First-principles data

HSE06 ΔSCF on r2SCAN+rVV10 geometries gives a C atom (in C4H11O3Si; bonded to 2 H, O and C; one of 2 alike) of the adsorbed product of the step O-Si(OEt)3* + H2O → O-Si(OH)(OEt)2* + EtOH (earlier: Si(OEt)4 binds at O-H and loses OEt as EtOH) on amorphous InGaZnO4 with 6.9 OH groups/nm² (surface concentration Γ = 0.86 nm⁻²) (remark: not checked against measurements; one small patch, and a learned potential made the glass; the surface is metastable, as it has a lower form; the product may have lower forms) a core-level C 1s binding-energy shift (relative to C bonded to 2 H, O and C in gaseous Si(OEt)4) of -1.08 eV.

PBEsol ΔSCF on r2SCAN+rVV10 geometries gives a C atom (bonded to 2 C and N, and to Ta of the surface) of intact adsorbed aniline on bare Ta(110) (coverage 0.81 per nm²) (remark: not checked against measurements) a core-level C 1s binding-energy shift (relative to C bonded to N and 2 C in gaseous aniline, after adding the adsorbate-free surface's work function) of -0.40 eV.

r2SCAN ΔSCF predicts that Li_Al–C_N in wurtzite AlN (P6_3mc, No. 186) (charge -1, atom: C with 3 Al at 1.93 Å and 1 Li at 2.49 Å, part of the defect) (remark: such values missed their lab check; less sure, as charge may have moved towards the hole) has a core-level C 1s binding-energy shift (relative to C on N's site at charge -1) of 2.24 eV and a final-state (screening) part of the C 1s shift (relative to C on N's site at charge -1) of -0.87 eV.

r2SCAN ΔSCF on r2SCAN+rVV10 geometries gives a C atom (in C2H5Ga; bonded to 2 H, C and Ga) of reacted GaEt3 (split into C2H5Ga (on Ir) and 2 × C2H5 (on Ir)) on bare Ir(111) (coverage 0.98 per nm²) (remark: not checked against measurements; other products may be lower) a core-level C 1s binding-energy shift (relative to C bonded to 2 H, C and Ga in gaseous GaEt3, after adding the adsorbate-free surface's work function) of -0.27 eV, an initial-state part of the C 1s shift (relative to C bonded to 2 H, C and Ga in gaseous GaEt3, after adding the adsorbate-free surface's work function) of 1.77 eV and a final-state (screening) part of the C 1s shift (relative to C bonded to 2 H, C and Ga in gaseous GaEt3, after adding the adsorbate-free surface's work function) of -2.04 eV.

r2SCAN ΔSCF on r2SCAN+rVV10 geometries predicts that a C atom (in a molecule with no bond to the surface; bonded to H and 2 C; one of 5 alike) of intact adsorbed PhSH on amorphous SiO2 with 4.1 Si-CH3 per nm² (coverage 0.69 per nm²) (remark: not checked against measurements; one small patch, and a learned potential made the glass) has a core-level C 1s binding-energy shift (relative to C bonded to H and 2 C in gaseous PhSH, a mean over 5 such atoms) of -1.12 eV, an initial-state part of the C 1s shift (relative to C bonded to H and 2 C in gaseous PhSH, a mean over 5 such atoms) of -0.23 eV and a final-state (screening) part of the C 1s shift (relative to C bonded to H and 2 C in gaseous PhSH, a mean over 5 such atoms) of -0.89 eV.

HSE06 ΔSCF on r2SCAN+rVV10 geometries predicts that a C atom (in C9H17N2Zr; bonded to 3 H and N; one of 4 alike) of the adsorbed product of the step Si-H* + ZrCp(NMe2)3 → Si-Zr(C5H5)(NMe2)2* + HNMe2 on H-terminated Si(100)-(2×1) (one H per dimer atom) (surface concentration Γ = 0.85 nm⁻²) (remark: not checked against measurements; the product may have lower forms) has a core-level C 1s binding-energy shift (relative to C bonded to 3 H and N in gaseous ZrCp(NMe2)3) of -0.25 eV.

r2SCAN ΔSCF on r2SCAN+rVV10 geometries gives a C atom (in C9H17HfN2; bonded to 3 H and N; C-N 1.45 Å; one of 3 alike) of reacted HfCp(NMe2)3 (split into C9H17HfN2 (on O) and C2H6N (on Sn)) on clean (110) face of SnO2 in the rutile structure (surface concentration Γ = 0.78 nm⁻²) (remark: not checked against measurements; other products may be lower) a core-level C 1s binding-energy shift (relative to C bonded to 3 H and N in gaseous HfCp(NMe2)3) of 0.90 eV, an initial-state part of the C 1s shift (relative to C bonded to 3 H and N in gaseous HfCp(NMe2)3) of 1.75 eV and a final-state (screening) part of the C 1s shift (relative to C bonded to 3 H and N in gaseous HfCp(NMe2)3) of -0.85 eV.

PBEsol ΔSCF on r2SCAN+rVV10 geometries predicts that a C atom (bonded to H and 2 C; one of 4 alike) of intact adsorbed benzotriazole on hydroxylated monoclinic ZrO2(-111), with 4.5 bridging OH per nm² (coverage 0.75 per nm²) (remark: not checked against measurements; at best metastable, as a reacted form is lower; a bond of the surface opens) has a core-level C 1s binding-energy shift (relative to C bonded to H and 2 C in gaseous benzotriazole, a mean over 4 such atoms) of -0.64 eV.

RPBE ΔSCF on r2SCAN+rVV10 geometries predicts that a C atom (in C8H13Pt; bonded to H, 2 C and Pt; one of 4 alike) of the adsorbed product of the step Pt(MeCp)Me3 → Pt(MeCp)Me2* + Me* on Al(111) (clean surface) (surface concentration Γ = 0.91 nm⁻²) (remark: not checked against measurements; the product may have lower forms) has a core-level C 1s binding-energy shift (relative to C bonded to H, 2 C and Pt in gaseous Pt(MeCp)Me3, C-C 1.43 Å, C-Pt 2.33 Å, after adding the adsorbate-free surface's work function) of -1.50 eV.

PBEsol ΔSCF on r2SCAN+rVV10 geometries gives a C atom (in C7H19N2Sn; bonded to H, 2 C and Sn) of the adsorbed product of the step O-H* + Sn(iPr)(NMe2)3 → O-Sn(iPr)(NMe2)2* + HNMe2 on hydroxylated w-ZnO(0001) with a bridging OH coverage of 5.6 nm⁻² (surface concentration Γ = 0.92 nm⁻²) (remark: not checked against measurements; the slab has an unscreened polarization field; the product may have lower forms) a core-level C 1s binding-energy shift (relative to C bonded to H, 2 C and Sn in gaseous Sn(iPr)(NMe2)3) of -1.84 eV.

PBEsol ΔSCF on r2SCAN+rVV10 geometries gives a C atom (bonded to N and 3 C; one of 2 alike) of intact adsorbed SiH2(NHtBu)2 on Ru(0001) slab with an ordered (2×2) overlayer of O adatoms in threefold hcp positions (¼ monolayer) (surface concentration Γ = 0.57 nm⁻²) (remark: not checked against measurements; at best metastable, as a reacted form is lower) a core-level C 1s binding-energy shift (relative to C bonded to N and 3 C in gaseous SiH2(NHtBu)2, after adding the adsorbate-free surface's work function) of -0.42 eV.

HSE06 ΔSCF on r2SCAN+rVV10 geometries gives a C atom (in COS; bonded to O and S, and to O of the surface) of reacted COS (turned into CHO2S (with OH from the slab, on Hf)) on (-111)-oriented monoclinic HfO2 after surface hydroxylation (2.3 × 10¹⁴ terminal and 2.3 × 10¹⁴ bridging OH groups/cm²) (surface concentration Γ = 0.76 nm⁻²) (remark: not checked against measurements; other products may be lower; less sure, as electrons probably drifted into a level that the hole pulls down) a core-level C 1s binding-energy shift (relative to C bonded to O and S in gaseous COS) of -1.17 eV.

HSE06 ΔSCF predicts that a C atom (bonded to 1 C at 1.34 Å and 3 Si at 1.96 to 1.99 Å; bonded to the added C; 0.2 Å into the 4H-SiC from the interface) at interstitial C (charge +1; spin moment 1 μB; 1.1 Å into the amorphous SiO2 from the interface) in a stack of SiO2 on 4H-SiC(1-100) (remark: atoms' shifts narrowly missed their lab check; one small model of the interface; the mean of any spin-split line; includes a wider rearrangement of the stack; atoms move off their sites) has a core-level C 1s binding-energy shift (relative to the same atom without the defect) of 1.25 eV.

HSE06 ΔSCF on r2SCAN+rVV10 geometries predicts that a C atom (bonded to 3 H and C; one of 4 alike) of intact adsorbed Si(OEt)4 on clean (110) surface of GaAs (surface concentration Γ = 0.74 nm⁻²) (remark: not checked against measurements) has a core-level C 1s binding-energy shift (relative to C bonded to 3 H and C in gaseous Si(OEt)4) of -0.01 eV.

HSE06 ΔSCF on r2SCAN+rVV10 geometries predicts that a C atom (in C6H18N3Ti; bonded to 3 H and N; one of 6 alike) of the adsorbed product of the step O-H* + Ti(NMe2)4 → O-Ti(NMe2)3* + HNMe2 on 4H-SiC(0001) surface functionalized with one OH at each top-layer Si site (surface concentration Γ = 1.02 nm⁻²) (remark: not checked against measurements; an idealized termination; the product may have lower forms) has a core-level C 1s binding-energy shift (relative to C bonded to 3 H and N in gaseous Ti(NMe2)4, a mean over 8 such atoms) of -0.36 eV.

r2SCAN ΔSCF on r2SCAN+rVV10 geometries gives a C atom (in C8H20N2Ti; bonded to 3 H and C; one of 4 alike) of the adsorbed product of the step O-H* + O-Ti(NEt2)3* → (O)2Ti(NEt2)2* + HNEt2 (earlier: Ti(NEt2)4 binds at O-H and loses NEt2 as HNEt2) on hydroxylated (001) face of anatase-phase TiO2 bearing 4.7 terminal OH groups per square nanometer (surface concentration Γ = 0.78 nm⁻²) (remark: not checked against measurements; the real surface's full reconstruction is left out; the product may have lower forms) a core-level C 1s binding-energy shift (relative to C bonded to 3 H and C in gaseous Ti(NEt2)4) of 0.24 eV, an initial-state part of the C 1s shift (relative to C bonded to 3 H and C in gaseous Ti(NEt2)4) of 0.96 eV and a final-state (screening) part of the C 1s shift (relative to C bonded to 3 H and C in gaseous Ti(NEt2)4) of -0.72 eV.

PBEsol ΔSCF on r2SCAN+rVV10 geometries gives a C atom (in CH3; bonded to 3 H, and to Pt of the surface) of the adsorbed product of the step GaMe3 → GaMe2* + Me* on Pt(111) (clean surface) (surface concentration Γ = 0.94 nm⁻²) (remark: not checked against measurements; the program warned about the relaxation's electronic state; the product may have lower forms) a core-level C 1s binding-energy shift (relative to C bonded to 3 H and Ga in gaseous GaMe3, after adding the adsorbate-free surface's work function) of -0.84 eV.

HSE06 ΔSCF on r2SCAN+rVV10 geometries predicts that a C atom (in a molecule with no bond to the surface; bonded to 2 H, N and C; one of 8 alike) of intact adsorbed Hf(NEt2)4 on hydroxylated α-Al2O3(0001) surface with 15.3 bridging OH groups per nm² (surface concentration Γ = 0.73 nm⁻²) (remark: not checked against measurements) has a core-level C 1s binding-energy shift (relative to C bonded to 2 H, N and C in gaseous Hf(NEt2)4, a mean over 8 such atoms) of -0.74 eV.

HSE06 ΔSCF on r2SCAN+rVV10 geometries predicts that a C atom (in C5H13AlO; bonded to H, O and 2 C) of reacted AlMe2(OiPr) (turned into C5H14AlO2 (with OH from the slab, on Si)) on dimer-reconstructed Si0.5Ge0.5(100) bearing OH on Si and H on Ge in all dimers, in an alternating left-right pattern along the row (surface concentration Γ = 0.82 nm⁻²) (remark: not checked against measurements; one random arrangement of the alloy; other products may be lower; less sure, as electrons probably drifted into a level that the hole pulls down) has a core-level C 1s binding-energy shift (relative to C bonded to H, O and 2 C in gaseous AlMe2(OiPr)) of -0.81 eV.

PBEsol ΔSCF on r2SCAN+rVV10 geometries gives a C atom (bonded to H and 2 C, and to Si of the surface; one of 3 alike) of intact adsorbed aniline on bare NiSi (010) substrate (Pnma axes, b < a, c) (surface concentration Γ = 0.89 nm⁻²) (remark: not checked against measurements; the thin slab distorts; the surface is metastable, as it has a lower form) a core-level C 1s binding-energy shift (relative to C bonded to H and 2 C in gaseous aniline, a mean over 3 such atoms, after adding the adsorbate-free surface's work function) of -0.43 eV.

RPBE ΔSCF on r2SCAN+rVV10 geometries gives a C atom (bonded to 3 H and Al; one of 2 alike) of intact adsorbed AlMe2(OiPr) on TiN(111) with a complete NH monolayer at the would-be N positions (surface concentration Γ = 1.08 nm⁻²) (remark: not checked against measurements; an idealized termination; the hole is probably overscreened in this small cell) a core-level C 1s binding-energy shift (relative to C bonded to 3 H and Al in gaseous AlMe2(OiPr), after adding the adsorbate-free surface's work function) of -3.26 eV.

RPBE ΔSCF on r2SCAN+rVV10 geometries gives a C atom (in C2H6N; bonded to 3 H and N; one of 2 alike) of the adsorbed product of the step SiMe3(NMe2) → SiMe3* + NMe2* on Au(111) (clean surface) (surface concentration Γ = 0.86 nm⁻²) (remark: not checked against measurements; the real surface's full reconstruction is left out; the product may have lower forms) a core-level C 1s binding-energy shift (relative to C bonded to 3 H and N in gaseous SiMe3(NMe2), after adding the adsorbate-free surface's work function) of -1.38 eV.

r2SCAN ΔSCF on r2SCAN+rVV10 geometries predicts that a C atom (in C4H12NSi; bonded to 2 H, N and C; one of 2 alike) of the adsorbed product of the step O-H* + SiH2(NEt2)2 → O-SiH2(NEt2)* + HNEt2 on surface-hydroxylated bixbyite-structured In2O3(111) bearing 3.4 bridge-bonded OH per nm² (surface concentration Γ = 0.56 nm⁻²) (remark: not checked against measurements; the product may have lower forms) has a core-level C 1s binding-energy shift (relative to C bonded to 2 H, N and C in gaseous SiH2(NEt2)2) of -1.17 eV, an initial-state part of the C 1s shift (relative to C bonded to 2 H, N and C in gaseous SiH2(NEt2)2) of -0.07 eV and a final-state (screening) part of the C 1s shift (relative to C bonded to 2 H, N and C in gaseous SiH2(NEt2)2) of -1.10 eV.

RPBE ΔSCF on r2SCAN+rVV10 geometries gives a C atom (bonded to H, 2 C and Ru; C-C 1.41 to 1.43 Å, C-Ru 2.27 Å; one of 5 alike) of intact adsorbed RuCp2 on bare Rh(111) (coverage 1.01 per nm²) (remark: not checked against measurements; partly dissociated, with a bond stretched by over 18%; at best metastable, as a reacted form is lower) a core-level C 1s binding-energy shift (relative to C bonded to H, 2 C and Ru in gaseous RuCp2, after adding the adsorbate-free surface's work function) of -0.58 eV.